DFT results

formula	system	functional	remark	²⁹Si isotropic hf coupling (Axx + Ayy + Azz)/3 [MHz]	anisotropic HF interaction constant b for ²⁹Si (defined by A∥ = a + 2b) [MHz]
4H-silicon carbide	pair made of Si-site vanadium and a F interstitial defect, 4H polytype, charge -1, spin 1/2, on the hexagonal site of Si, about Cs symmetry, nucleus: Si with 4 C at 1.84 to 1.89 Å, 3.11 Å from the atom with the most spin, mean of 2 alike	DD-PBE0 on HSE06 geometries	a mean over unlike nuclei or directions; the isotropic part lacks core polarization	-18.0	-0.97